DFT results

With GGA-PBEsol, we obtain for tetragonal AlGaNSb (P-4m2) a DOS within ~0.2 eV of EF of 0.343 states/eV per atom.